Crystal, Symmetry, Case, Functional, Result
HgGa4P4S, R3m, -, r2SCAN meta-GGA, lowest optical phonon at the zone centre (negative if imaginary) 28.28 cm⁻¹; mean lattice thermal conductivity at 300 K 8.529 W/(m K); lattice thermal conductivity across the c axis at 300 K 11.63 W/(m K); mean lattice thermal conductivity at 300 K with a single isotope of each element 8.926 W/(m K)
hexagonal IrCuAl2, "P-6m2, #187", -, HSE06 hybrid DFT, lowest optical phonon at the zone centre (negative if imaginary) 83.05 cm⁻¹
orthorhombic Ni3S, "Cmcm, #63", at the lattice parameters of Pd3S, DFT (PBEsol), lowest optical phonon at the zone centre (negative if imaginary) -65.91 cm⁻¹
orthorhombic Sc2Ni4BCSi2, "Amm2, #38", -, HSE06 hybrid DFT, lowest optical phonon at the zone centre (negative if imaginary) 101.7 cm⁻¹